crystal, system, theory, remark, result
bare Mo(110) slab, "reaction Mo(CO)6 → Mo(CO)5* + CO* at a full inhibitor layer of acetic acid (bound by AcOH → C2H3O* + O* + ½ H2; 3.9 per nm²), in-plane cell area 1.54 nm², pressure of the gas 10 Pa", transition-state theory on rev-vdW-DF2//r²SCAN+rVV10, "not checked against measurements; from a constrained structure, not a true saddle; other bonds change too; with estimated vibrations", log10 of the rate constant from the adsorbed state in s⁻¹ at 250 °C -2.3
"amorphous MoO3 slab with a surface OH density of 4.1 per nm², modeling the native oxide on molybdenum", "reaction Ru(EtCp)2 → C14H17Ru* + H* (by C-H scission; Ru(EtCp)2 = bis(ethylcyclopentadienyl)ruthenium) at a full inhibitor layer of acetic acid (bound by AcOH + OH* → C2H3O2* + H2O; 4.1 per nm²), in-plane cell area 1.46 nm², pressure of the gas 10 Pa", transition-state theory on HSE06-D3(BJ)//r²SCAN+rVV10, "not checked against measurements; a structure isn't fully relaxed; its electronic state is in doubt; one patch of a glass that a learned potential made; other bonds change too; the product can fall back, so it assumes a further step that takes 1 s; the reference layer relaxed to a lower form; with estimated vibrations", "lg(r_net / s⁻¹) per site, competing pathways excluded, T = 150 °C -4.8; lg(r_net / s⁻¹) per site, competing pathways excluded, T = 250 °C -6.5; lg(r_net / s⁻¹) per site, competing pathways excluded, T = 350 °C -7.7"
bare TiN(100) surface, "reaction Ru(EtCp)2 → C14H17Ru* + H* (by C-H scission, on the surface's metal atoms; Ru(EtCp)2 = bis(ethylcyclopentadienyl)ruthenium) at a full inhibitor layer of (dimethylamino)dimethyl(octyl)silane (bound by SiMe2(nOct)(NMe2) → SiC12H28N* + ½ H2; 1.1 per nm²), less one molecule per cell,, 1.78 nm² supercell", r²SCAN+rVV10, its electronic state is in doubt, q_Bader of the reacting Ti atom at the transition state 1.87 e; q_Bader of the reacting C atom at the transition state -0.35 e; q_Bader of the reacting H atom at the transition state -0.20 e
a-SiO2 (4.1 OH/nm²), "reaction [C4H12NSi]* + Mo(MeCp)(CO)2(NO) → [C4H12NSi]Mo(MeCp)(CO)(NO)* + CO (Mo(MeCp)(CO)2(NO) = dicarbonyl(methylcyclopentadienyl)(nitrosyl)molybdenum) at a full inhibitor layer of bis(dimethylamino)dimethylsilane (bound by SiMe2(NMe2)2 + H* → SiC4H12N* + C2H7N; 2.1 per nm²), in-plane cell area 1.45 nm², pressure of the gas 10 Pa", transition-state theory on optB88-vdW//r²SCAN+rVV10, not checked against measurements; an unconfirmed saddle; one patch of a glass that a learned potential made; the slab has a lower form; with estimated vibrations, "lg(r_net / s⁻¹) per site, competing pathways excluded, T = 150 °C -13.1; lg(r_net / s⁻¹) per site, competing pathways excluded, T = 250 °C -10.8; lg(r_net / s⁻¹) per site, competing pathways excluded, T = 350 °C -9.2"